At the HSE12s level, tetragonal CaLaRu2Sn2 in P4mm ((001) biaxial strain, ε = +3%) shows a D(E) averaged from about 0.2 eV below to about 0.2 eV above EF of 0.433 states/eV per atom, an energy difference ΔE with respect to the unstrained lattice of 25.39 meV per atom and an average in-plane normal stress (+ tensile, − compressive) of 5.423 GPa.